Relaxed structures from a DFT study of Mg on Hf's site next to Zr on Hf's site in HfO2 (Pca21)

They can include metastable forms and reference structures, such as a clean host or a free molecule. Learned potentials proposed many of the starting structures, and made any amorphous part.

A periodic cell (Hf46MgO96Zr), relaxed in HSE06:
144
Lattice="-5.245 -10.0681 5.0615 -5.245 5.0341 -10.1229 5.245 -5.0341 -10.1229" pbc="T T T"
Hf -0.183 -1.169 -17.69
O -1.396 -4.838 -16.441
O -1.432 0.197 -16.406
O -0.72 -2.153 -15.857
Hf -2.444 -6.201 -15.169
Hf 0.175 -3.855 -15.183
Hf -2.473 -1.151 -15.144
O -3.827 -5.202 -13.907
O -1.203 -4.831 -13.907
O -3.85 0.071 -13.893
O -1.175 0.171 -13.885
O -4.524 -7.882 -13.355
O -1.879 -7.214 -13.371
O 0.713 -2.891 -13.379
O -4.506 -2.795 -13.409
O -1.94 -2.134 -13.337
Hf 2.489 -3.889 -12.654
Hf -2.792 -8.892 -12.64
Hf -5.423 -6.214 -12.638
Hf -0.152 -6.205 -12.648
Hf -2.783 -3.858 -12.642
Hf -0.126 -1.215 -12.643
Hf -2.654 1.118 -12.548
O -4.037 -10.251 -11.376
O -1.408 -9.886 -11.382
O -4.033 -5.224 -11.386
O 1.231 -5.226 -11.387
O -1.399 -4.853 -11.391
O -4.004 -0.194 -11.393
O -1.366 0.154 -11.363
O 3.833 -4.78 -11.331
O -3.354 2.191 -10.898
O -3.327 -7.894 -10.83
O -5.971 -7.214 -10.831
O -0.696 -7.211 -10.844
O -3.337 -2.879 -10.842
O 1.91 -2.845 -10.847
O -5.944 -2.179 -10.846
O -0.707 -2.189 -10.844
Hf -2.441 -11.253 -10.107
Hf -5.075 -8.892 -10.114
Hf 0.176 -8.894 -10.114
Hf -2.445 -6.206 -10.118
Hf 2.826 -6.206 -10.109
Hf -5.083 -3.877 -10.111
Hf 0.19 -3.865 -10.119
Hf -2.467 -1.203 -10.109
Zr -5.102 1.223 -10.118
O -3.823 -10.259 -8.851
O -1.207 -9.877 -8.853
O -3.827 -5.222 -8.855
O -1.206 -4.853 -8.859
O -3.835 -0.19 -8.85
O -1.222 0.192 -8.873
O 1.414 -5.216 -8.841
O -6.437 -4.882 -8.848
O 4.032 -4.826 -8.81
O -6.467 0.19 -8.844
O -1.925 -2.181 -8.351
O -1.92 -12.227 -8.289
O -4.565 -7.899 -8.305
O 0.71 -7.899 -8.322
O -7.286 -7.222 -8.305
O -1.921 -7.211 -8.316
O 3.31 -7.187 -8.256
O -4.541 -2.861 -8.316
O 0.709 -2.864 -8.316
O -7.147 -2.181 -8.313
O -4.545 2.173 -8.278
Hf -0.167 -11.237 -7.573
Hf -2.789 -8.903 -7.592
Hf 2.456 -8.889 -7.576
Hf -5.42 -6.21 -7.581
Hf -0.164 -6.222 -7.605
Hf -8.047 -3.871 -7.575
Hf 2.442 -3.856 -7.563
Hf -2.8 -3.846 -7.594
Hf -5.412 -1.169 -7.59
Hf -0.17 -1.166 -7.625
Hf -2.799 1.185 -7.605
O -1.403 0.199 -6.358
O -4.024 -10.259 -6.325
O 1.219 -10.234 -6.32
O -1.411 -9.869 -6.321
O -9.221 -5.169 -6.289
O -4.036 -5.231 -6.328
O 1.195 -5.242 -6.311
O -1.422 -4.859 -6.338
O -6.627 -4.836 -6.323
O -4.013 -0.187 -6.326
O -0.78 -2.192 -5.915
O -0.69 -12.211 -5.75
O -3.34 -7.903 -5.79
O 1.92 -7.879 -5.768
O -5.991 -7.239 -5.816
O -0.717 -7.214 -5.796
O -3.332 -2.855 -5.792
O -8.573 -2.823 -5.771
O -5.94 -2.161 -5.773
O -3.33 2.171 -5.778
O 1.833 -2.847 -5.738
Hf -2.443 -11.249 -5.055
Hf -5.059 -8.892 -5.051
Hf 0.173 -8.888 -5.054
Hf -7.722 -6.171 -5.082
Hf -2.457 -6.239 -5.057
Hf 0.057 -3.866 -5.143
Hf -5.059 -3.848 -5.062
Hf -2.425 -1.115 -5.115
Hf 0.176 -13.927 -5.049
O -3.83 -10.251 -3.802
O -1.2 -9.878 -3.783
O -3.86 -5.256 -3.794
O -9.084 -5.221 -3.772
O -1.235 -4.924 -3.818
O -6.458 -4.834 -3.793
O -3.825 -0.236 -3.791
O -1.279 0.191 -3.815
O -0.218 -2.609 -3.374
O -1.661 -2.382 -3.367
O -4.544 -7.899 -3.259
O -7.172 -7.203 -3.272
O -4.423 -2.835 -3.262
O -1.929 -12.235 -3.225
O -1.917 -7.229 -3.245
Hf -2.799 -8.898 -2.511
Hf -5.446 -6.233 -2.523
Hf -0.172 -6.205 -2.508
Hf -2.826 -3.968 -2.496
Mg -0.161 -0.92 -2.343
O -4.051 -10.264 -1.274
O -1.413 -9.875 -1.254
O -4.033 -5.239 -1.266
O -1.408 -4.866 -1.259
O -3.335 -7.896 -0.72
O -5.954 -7.218 -0.714
O -3.32 -2.866 -0.747
O -0.718 -2.144 -0.595
Hf -2.49 -11.228 0.006
Hf -2.452 -6.237 0.031
Hf -5.083 -8.927 0.051
O -3.784 -10.184 1.236
O -3.833 -5.222 1.268
O -4.546 -7.882 1.829

A periodic cell (Hf46MgO96Zr, charge -2), relaxed in HSE06:
144
Lattice="-5.245 -10.0681 5.0615 -5.245 5.0341 -10.1229 5.245 -5.0341 -10.1229" pbc="T T T"
Hf -0.167 -1.178 -17.717
O -1.4 0.188 -16.457
O -1.406 -4.844 -16.447
O -0.702 -2.171 -15.908
Hf -2.443 -6.209 -15.175
Hf 0.187 -3.858 -15.186
Hf -2.452 -1.161 -15.194
O -3.811 -5.213 -13.912
O -1.2 -4.844 -13.919
O -3.831 -0.2 -13.908
O -1.216 0.193 -13.934
O -4.528 -7.894 -13.378
O -1.912 -7.202 -13.369
O -4.537 -2.859 -13.368
O 0.713 -2.859 -13.382
O -1.914 -2.174 -13.394
Hf -2.787 -8.894 -12.653
Hf -0.173 -1.17 -12.666
Hf -5.399 -6.205 -12.648
Hf -0.162 -6.192 -12.637
Hf 2.45 -3.863 -12.647
Hf -2.781 -3.846 -12.636
Hf -2.792 1.172 -12.644
O -4.027 -10.254 -11.399
O -1.41 -9.872 -11.38
O -4.023 -5.223 -11.382
O 1.217 -5.209 -11.371
O -1.418 -4.857 -11.389
O 3.841 -4.842 -11.383
O -4.035 -0.179 -11.382
O -1.399 0.176 -11.412
O -3.328 -7.892 -10.851
O -0.709 -2.184 -10.881
O -5.952 -7.199 -10.845
O -0.702 -7.209 -10.837
O -3.336 -2.855 -10.841
O 1.934 -2.854 -10.848
O -5.952 -2.165 -10.83
O -3.321 2.167 -10.827
Hf -2.446 -11.254 -10.121
Hf -5.079 -8.891 -10.135
Hf 0.165 -8.894 -10.11
Hf -2.447 -6.203 -10.115
Hf 2.794 -6.201 -10.115
Hf -5.069 -3.858 -10.116
Hf 0.191 -3.805 -10.057
Hf -2.411 -1.169 -10.078
Hf -5.07 1.172 -10.11
O -3.839 -10.251 -8.875
O -1.211 -9.888 -8.852
O -3.836 -5.22 -8.855
O -1.199 -4.875 -8.861
O -6.472 -4.847 -8.86
O 4.034 -4.846 -8.862
O -3.863 -0.21 -8.852
O -6.468 0.191 -8.852
O -1.276 0.25 -8.886
O 1.418 -5.25 -8.844
O -1.923 -12.235 -8.301
O -4.545 -7.892 -8.328
O 0.701 -7.909 -8.296
O -7.174 -7.2 -8.299
O -1.913 -7.219 -8.314
O 3.329 -7.21 -8.305
O -4.571 -2.872 -8.3
O 0.738 -2.869 -8.322
O -7.173 -2.167 -8.302
O -1.931 -2.204 -8.347
O -4.532 2.166 -8.308
Hf -0.168 -11.26 -7.588
Hf -2.804 -8.895 -7.584
Hf 2.452 -8.896 -7.587
Hf -5.422 -6.214 -7.579
Hf -0.168 -6.21 -7.582
Hf -8.049 -3.864 -7.596
Zr -2.77 -3.826 -7.592
Hf 2.414 -3.823 -7.589
Hf -5.414 -1.172 -7.589
Hf -2.75 1.137 -7.599
Mg -0.197 -1.25 -7.474
O -4.037 -10.263 -6.352
O 1.218 -10.26 -6.323
O -1.409 -9.875 -6.323
O -9.276 -5.224 -6.328
O -4.047 -5.227 -6.312
O 1.213 -5.228 -6.322
O -1.411 -4.862 -6.321
O -6.659 -4.844 -6.324
O -4.025 -0.189 -6.33
O -1.413 0.212 -6.296
O -0.687 -12.239 -5.78
O -3.335 -7.88 -5.809
O 1.923 -7.895 -5.782
O -5.951 -7.211 -5.768
O -0.702 -7.21 -5.772
O -8.564 -2.864 -5.778
O -3.341 -2.857 -5.768
O -5.948 -2.167 -5.773
O -3.325 2.174 -5.771
O 1.932 -2.886 -5.745
O -0.731 -2.194 -5.658
Hf 0.171 -13.929 -5.059
Hf 0.177 -8.893 -5.054
Hf -7.686 -6.218 -5.05
Hf -2.462 -6.217 -5.054
Hf -5.069 -3.857 -5.056
Hf -2.419 -1.17 -5.065
Hf -2.456 -11.227 -5.046
Hf -5.083 -8.934 -5.018
Hf 0.163 -3.848 -5.046
O -3.747 -10.152 -3.873
O -1.165 -9.889 -3.792
O -9.08 -5.218 -3.801
O -3.835 -5.214 -3.788
O -6.458 -4.839 -3.792
O -1.219 -4.839 -3.783
O -3.836 -0.188 -3.79
O -1.211 0.194 -3.78
O -1.914 -7.208 -3.25
O -1.896 -12.229 -3.244
O -4.542 -7.872 -3.242
O -7.177 -7.177 -3.219
O -4.548 -2.863 -3.232
O 0.694 -2.881 -3.211
O -1.943 -2.147 -3.187
Hf -2.804 -8.918 -2.527
Hf -5.418 -6.21 -2.517
Hf -0.171 -6.206 -2.521
Hf -2.797 -3.853 -2.516
Hf -0.176 -1.179 -2.525
O -3.989 -10.266 -1.281
O -1.382 -9.866 -1.269
O -4.035 -5.215 -1.257
O -1.415 -4.846 -1.257
O -3.337 -7.889 -0.715
O -5.941 -7.2 -0.707
O -3.327 -2.865 -0.695
O -0.697 -2.166 -0.698
Hf -2.471 -11.225 -0.025
Hf -5.076 -8.947 -0.048
Hf -2.459 -6.216 0.006
O -3.849 -10.269 1.263
O -3.838 -5.227 1.271
O -4.542 -7.908 1.812

A periodic cell (Hf46MgO96Zr), relaxed in DD-r2SCAN (21.2% exact exchange):
144
Lattice="-5.2256 -10.0338 5.043 -5.2256 5.0169 -10.086 5.2256 -5.0169 -10.086" pbc="T T T"
Hf -0.185 -1.163 -17.629
O -1.386 -4.817 -16.385
O -1.422 0.201 -16.351
O -0.714 -2.139 -15.791
Hf -2.439 -6.179 -15.117
Hf 0.172 -3.844 -15.13
Hf -2.467 -1.146 -15.092
O -3.823 -5.191 -13.86
O -1.208 -4.81 -13.86
O -3.847 0.059 -13.844
O -1.182 0.176 -13.839
O -4.499 -2.795 -13.352
O -4.516 -7.864 -13.297
O -1.88 -7.183 -13.313
O 0.7 -2.889 -13.32
O -1.942 -2.12 -13.279
Hf -2.784 -8.864 -12.598
Hf -5.405 -6.191 -12.595
Hf -0.153 -6.182 -12.605
Hf 2.478 -3.876 -12.611
Hf -2.776 -3.847 -12.599
Hf -0.129 -1.208 -12.601
Hf -2.651 1.114 -12.508
O -1.39 -4.83 -11.353
O -3.984 -0.201 -11.355
O -4.016 -10.223 -11.338
O -1.397 -9.846 -11.345
O -4.014 -5.211 -11.348
O 1.23 -5.213 -11.348
O 3.823 -4.759 -11.297
O -1.358 0.161 -11.328
O -3.311 -7.875 -10.782
O -5.946 -7.182 -10.782
O -0.69 -7.179 -10.796
O -3.321 -2.877 -10.793
O 1.905 -2.842 -10.798
O -5.919 -2.164 -10.799
O -0.701 -2.173 -10.795
O -3.335 2.175 -10.847
Hf -2.436 -11.212 -10.074
Hf -5.06 -8.864 -10.081
Hf 0.173 -8.866 -10.081
Hf -2.44 -6.184 -10.085
Hf 2.811 -6.181 -10.076
Hf -5.068 -3.865 -10.077
Hf 0.185 -3.854 -10.085
Hf -2.461 -1.196 -10.076
Zr -5.087 1.217 -10.084
O -3.82 -10.23 -8.823
O -1.212 -9.838 -8.825
O -3.824 -5.211 -8.826
O 1.398 -5.204 -8.813
O -6.425 -4.859 -8.819
O -1.213 -4.83 -8.831
O 4.006 -4.804 -8.783
O -3.831 -0.195 -8.821
O -6.455 0.193 -8.815
O -1.227 0.197 -8.845
O -1.921 -12.178 -8.251
O -4.556 -7.88 -8.266
O 0.698 -7.88 -8.283
O -7.265 -7.191 -8.265
O -1.922 -7.18 -8.277
O -4.533 -2.86 -8.275
O 0.697 -2.862 -8.276
O -7.129 -2.168 -8.274
O -1.927 -2.165 -8.31
O 3.29 -7.156 -8.22
O -4.537 2.158 -8.233
Hf -2.781 -8.875 -7.568
Hf 2.445 -8.861 -7.552
Hf -5.404 -6.187 -7.558
Hf -0.167 -6.199 -7.58
Hf -8.02 -3.862 -7.552
Hf -2.791 -3.837 -7.57
Hf -5.394 -1.164 -7.564
Hf -0.172 -1.161 -7.601
Hf -2.79 1.178 -7.578
Hf -0.168 -11.198 -7.549
Hf 2.431 -3.845 -7.54
O -4.005 -10.23 -6.306
O 1.219 -10.206 -6.301
O -1.401 -9.83 -6.302
O -9.185 -5.158 -6.271
O -4.017 -5.22 -6.309
O 1.195 -5.229 -6.291
O -6.598 -4.814 -6.303
O -1.414 -4.84 -6.321
O -3.992 -0.194 -6.306
O -1.393 0.202 -6.337
O -0.771 -2.178 -5.884
O -3.324 -7.885 -5.76
O -5.964 -7.206 -5.785
O -0.71 -7.183 -5.766
O -3.313 -2.855 -5.76
O -0.684 -12.163 -5.721
O 1.916 -7.86 -5.738
O -8.537 -2.822 -5.74
O 1.831 -2.845 -5.709
O -5.914 -2.146 -5.743
O -3.313 2.155 -5.745
Hf -7.696 -6.148 -5.066
Hf 0.057 -3.853 -5.126
Hf -2.416 -1.113 -5.097
Hf 0.171 -13.883 -5.035
Hf -2.437 -11.209 -5.04
Hf -5.044 -8.864 -5.036
Hf 0.169 -8.861 -5.039
Hf -2.453 -6.215 -5.044
Hf -5.043 -3.838 -5.047
O -3.826 -10.222 -3.792
O -1.206 -9.838 -3.773
O -9.061 -5.21 -3.762
O -3.856 -5.243 -3.784
O -1.242 -4.899 -3.809
O -6.443 -4.812 -3.783
O -3.818 -0.241 -3.78
O -1.28 0.194 -3.804
O -7.154 -7.171 -3.25
O -0.199 -2.613 -3.349
O -1.644 -2.366 -3.335
O -1.931 -12.186 -3.205
O -4.536 -7.88 -3.239
O -1.919 -7.196 -3.225
O -4.412 -2.829 -3.243
Hf -2.79 -8.87 -2.506
Hf -5.427 -6.21 -2.517
Hf -0.173 -6.181 -2.505
Hf -2.815 -3.955 -2.493
Mg -0.161 -0.916 -2.343
O -4.031 -10.235 -1.274
O -1.404 -9.836 -1.253
O -4.012 -5.227 -1.265
O -1.398 -4.844 -1.26
O -3.319 -7.877 -0.709
O -5.929 -7.186 -0.704
O -3.303 -2.862 -0.737
O -0.709 -2.123 -0.584
Hf -2.485 -11.189 0.003
Hf -5.067 -8.899 0.047
Hf -2.446 -6.215 0.027
O -3.782 -10.157 1.23
O -3.83 -5.21 1.26
O -4.537 -7.863 1.831

A periodic cell (Hf46MgO96Zr, charge -2), relaxed in DD-r2SCAN (21.2% exact exchange):
144
Lattice="-5.2256 -10.0338 5.043 -5.2256 5.0169 -10.086 5.2256 -5.0169 -10.086" pbc="T T T"
Hf -0.169 -1.172 -17.654
O -1.396 -4.822 -16.388
O -1.39 0.192 -16.399
O -0.695 -2.157 -15.839
Hf -2.438 -6.186 -15.12
Hf 0.182 -3.847 -15.132
Hf -2.446 -1.155 -15.14
O -3.808 -5.201 -13.862
O -1.206 -4.822 -13.868
O -3.828 -0.205 -13.86
O -1.222 0.198 -13.885
O -4.52 -7.875 -13.318
O -1.914 -7.171 -13.308
O -4.528 -2.858 -13.307
O 0.701 -2.857 -13.322
O -1.916 -2.159 -13.335
Hf -2.779 -8.866 -12.608
Hf -5.381 -6.182 -12.602
Hf -0.163 -6.169 -12.592
Hf 2.439 -3.852 -12.603
Hf -2.772 -3.835 -12.59
Hf -0.175 -1.165 -12.621
Hf -2.783 1.166 -12.599
O -4.006 -10.226 -11.359
O -1.388 0.182 -11.372
O -1.399 -9.833 -11.34
O -4.003 -5.211 -11.342
O 1.217 -5.198 -11.332
O -1.406 -4.834 -11.347
O 3.832 -4.82 -11.344
O -4.014 -0.186 -11.342
O -3.312 -7.873 -10.8
O -5.926 -7.168 -10.794
O -0.695 -7.178 -10.786
O -3.319 -2.854 -10.789
O 1.93 -2.853 -10.797
O -5.927 -2.151 -10.779
O -0.703 -2.17 -10.833
O -3.306 2.152 -10.777
Hf -2.44 -11.214 -10.085
Hf -5.063 -8.863 -10.099
Hf 0.161 -8.866 -10.074
Hf -2.441 -6.181 -10.078
Hf 2.78 -6.178 -10.08
Hf -5.054 -3.847 -10.08
Hf -5.054 1.165 -10.074
Hf 0.186 -3.795 -10.023
Hf -2.404 -1.162 -10.042
O -1.282 0.259 -8.858
O -3.835 -10.223 -8.844
O -1.217 -9.848 -8.821
O -3.833 -5.209 -8.825
O 1.402 -5.239 -8.814
O -1.205 -4.853 -8.829
O -6.458 -4.825 -8.829
O 4.008 -4.823 -8.831
O -3.859 -0.214 -8.822
O -6.455 0.196 -8.821
O -1.925 -12.186 -8.26
O -4.537 -7.873 -8.286
O 0.69 -7.89 -8.255
O -7.156 -7.169 -8.257
O -1.915 -7.187 -8.272
O 3.308 -7.178 -8.264
O -4.563 -2.869 -8.258
O 0.725 -2.866 -8.281
O -7.155 -2.152 -8.261
O -1.929 -2.18 -8.303
O -4.525 2.151 -8.267
Hf -0.17 -11.22 -7.561
Hf -2.795 -8.868 -7.558
Hf 2.441 -8.868 -7.561
Hf -5.402 -6.19 -7.553
Hf -0.169 -6.188 -7.555
Hf -8.021 -3.854 -7.569
Zr -2.759 -3.812 -7.564
Hf 2.403 -3.813 -7.563
Hf -5.397 -1.166 -7.562
Hf -2.743 1.132 -7.572
Mg -0.194 -1.241 -7.449
O -4.016 -10.236 -6.329
O 1.218 -10.231 -6.301
O -1.399 -9.837 -6.3
O -9.237 -5.212 -6.306
O -4.027 -5.214 -6.289
O 1.215 -5.217 -6.301
O -6.629 -4.822 -6.302
O -1.398 -4.841 -6.297
O -4.006 -0.194 -6.308
O -1.402 0.214 -6.279
O -3.319 -7.862 -5.776
O 1.919 -7.876 -5.75
O -0.682 -12.19 -5.747
O -5.925 -7.179 -5.735
O -0.696 -7.179 -5.739
O -8.529 -2.862 -5.746
O -3.325 -2.854 -5.731
O 1.93 -2.885 -5.712
O -5.923 -2.152 -5.741
O -3.309 2.159 -5.738
O -0.722 -2.178 -5.626
Hf 0.166 -13.884 -5.042
Hf -2.452 -11.188 -5.028
Hf -5.067 -8.905 -5.002
Hf 0.173 -8.865 -5.036
Hf -7.662 -6.195 -5.033
Hf -2.456 -6.194 -5.035
Hf -5.054 -3.846 -5.038
Hf 0.16 -3.837 -5.029
Hf -2.412 -1.163 -5.049
O -3.748 -10.129 -3.855
O -1.173 -9.85 -3.779
O -9.057 -5.206 -3.789
O -3.831 -5.202 -3.775
O -6.444 -4.817 -3.78
O -1.225 -4.818 -3.77
O -3.832 -0.193 -3.778
O -1.217 0.199 -3.769
O -1.898 -12.181 -3.22
O -4.534 -7.853 -3.22
O -1.915 -7.177 -3.227
O -7.16 -7.144 -3.195
O -4.541 -2.862 -3.207
O 0.683 -2.879 -3.187
O -1.945 -2.132 -3.165
Hf -2.798 -8.892 -2.519
Hf -5.4 -6.187 -2.509
Hf -0.172 -6.184 -2.512
Hf -2.788 -3.842 -2.508
Hf -0.177 -1.174 -2.517
O -3.972 -10.238 -1.277
O -1.372 -9.827 -1.265
O -4.014 -5.204 -1.253
O -1.404 -4.824 -1.253
O -3.32 -7.872 -0.701
O -5.915 -7.17 -0.694
O -3.311 -2.864 -0.681
O -0.691 -2.152 -0.685
Hf -2.465 -11.187 -0.026
Hf -5.061 -8.919 -0.049
Hf -2.454 -6.194 0.005
O -3.845 -10.241 1.257
O -3.835 -5.215 1.265
O -4.535 -7.888 1.817

A periodic cell (Hf46MgO96Zr), relaxed in r2SCAN:
144
Lattice="-5.2462 -10.0603 5.0588 -5.2462 5.0301 -10.1176 5.2462 -5.0301 -10.1176" pbc="T T T"
Hf -0.187 -1.165 -17.686
O -1.396 -4.828 -16.433
O -1.432 0.203 -16.4
O -0.716 -2.146 -15.84
Hf -2.447 -6.195 -15.166
Hf 0.173 -3.853 -15.181
Hf -2.478 -1.149 -15.142
O -3.833 -5.207 -13.901
O -1.207 -4.82 -13.901
O -3.859 0.058 -13.888
O -1.182 0.178 -13.882
O -1.888 -7.202 -13.353
O 0.702 -2.896 -13.362
O -4.519 -2.803 -13.392
O -4.535 -7.883 -13.339
O -1.952 -2.126 -13.321
Hf 2.487 -3.886 -12.654
Hf -2.796 -8.888 -12.639
Hf -5.427 -6.208 -12.636
Hf -0.154 -6.197 -12.647
Hf -2.787 -3.857 -12.641
Hf -0.13 -1.211 -12.643
Hf -2.663 1.116 -12.549
O -4.037 -10.252 -11.371
O -1.407 -9.87 -11.378
O -4.034 -5.227 -11.382
O 1.23 -5.227 -11.382
O -1.399 -4.842 -11.387
O -4.003 -0.205 -11.391
O -1.367 0.163 -11.362
O 3.834 -4.769 -11.332
O -3.344 2.183 -10.882
O -3.323 -7.895 -10.815
O -5.968 -7.201 -10.815
O -0.69 -7.199 -10.829
O -3.332 -2.886 -10.825
O 1.915 -2.849 -10.831
O -5.94 -2.17 -10.832
O -0.702 -2.18 -10.829
Hf -2.444 -11.241 -10.108
Hf -5.08 -8.886 -10.115
Hf 0.175 -8.889 -10.115
Hf -2.449 -6.2 -10.118
Hf 2.822 -6.198 -10.11
Hf -5.088 -3.876 -10.112
Hf 0.187 -3.864 -10.119
Hf -2.47 -1.2 -10.11
Zr -5.107 1.22 -10.118
O -1.213 -9.861 -8.851
O -3.835 -5.227 -8.852
O -1.214 -4.841 -8.857
O -1.228 0.2 -8.872
O -3.83 -10.259 -8.849
O 1.407 -5.219 -8.839
O -6.447 -4.87 -8.845
O 4.026 -4.814 -8.809
O -3.841 -0.198 -8.847
O -6.478 0.194 -8.838
O -1.931 -12.21 -8.276
O -4.576 -7.9 -8.292
O 0.7 -7.9 -8.309
O -7.296 -7.21 -8.291
O -1.932 -7.199 -8.302
O -4.554 -2.867 -8.3
O 0.697 -2.868 -8.303
O -7.159 -2.174 -8.3
O -1.936 -2.171 -8.336
O -4.556 2.164 -8.255
O 3.3 -7.176 -8.244
Hf -0.17 -11.227 -7.575
Hf -2.793 -8.899 -7.594
Hf 2.454 -8.885 -7.577
Hf -5.425 -6.204 -7.584
Hf -0.168 -6.215 -7.606
Hf -8.052 -3.872 -7.578
Hf 2.439 -3.855 -7.565
Hf -2.804 -3.846 -7.597
Hf -5.416 -1.167 -7.589
Hf -0.173 -1.163 -7.628
Hf -2.802 1.182 -7.605
O -1.402 0.207 -6.358
O -4.026 -10.259 -6.324
O 1.22 -10.235 -6.319
O -1.411 -9.854 -6.32
O -9.225 -5.173 -6.289
O -4.037 -5.235 -6.328
O 1.195 -5.246 -6.31
O -1.424 -4.85 -6.339
O -6.628 -4.823 -6.322
O -4.012 -0.196 -6.324
O -0.771 -2.181 -5.901
O -3.335 -7.905 -5.777
O 1.926 -7.881 -5.755
O -5.983 -7.223 -5.801
O -0.711 -7.203 -5.784
O -3.324 -2.861 -5.777
O -8.569 -2.829 -5.757
O -5.935 -2.152 -5.76
O -3.324 2.162 -5.762
O -0.685 -12.196 -5.738
O 1.84 -2.853 -5.728
Hf 0.173 -13.918 -5.052
Hf -2.446 -11.239 -5.058
Hf -5.063 -8.886 -5.054
Hf 0.17 -8.884 -5.057
Hf -7.725 -6.162 -5.085
Hf -2.461 -6.232 -5.063
Hf 0.056 -3.863 -5.144
Hf -5.061 -3.848 -5.066
Hf -2.425 -1.113 -5.117
O -3.836 -10.251 -3.802
O -1.206 -9.863 -3.783
O -3.869 -5.262 -3.796
O -9.092 -5.225 -3.772
O -1.244 -4.913 -3.82
O -6.464 -4.821 -3.793
O -3.828 -0.245 -3.789
O -1.282 0.198 -3.816
O -0.182 -2.628 -3.356
O -7.184 -7.19 -3.26
O -4.429 -2.837 -3.252
O -1.656 -2.369 -3.339
O -1.94 -12.219 -3.214
O -4.557 -7.901 -3.247
O -1.929 -7.217 -3.235
Hf -2.802 -8.894 -2.516
Hf -5.45 -6.227 -2.528
Hf -0.175 -6.198 -2.516
Hf -2.829 -3.97 -2.504
Mg -0.166 -0.918 -2.355
O -4.052 -10.263 -1.276
O -1.415 -9.861 -1.255
O -4.033 -5.243 -1.268
O -1.408 -4.856 -1.262
O -3.33 -7.897 -0.711
O -5.949 -7.205 -0.705
O -3.313 -2.869 -0.738
O -0.709 -2.124 -0.582
Hf -2.496 -11.22 0.002
Hf -5.087 -8.923 0.044
Hf -2.455 -6.232 0.025
O -3.795 -10.186 1.235
O -3.841 -5.226 1.265
O -4.557 -7.884 1.837
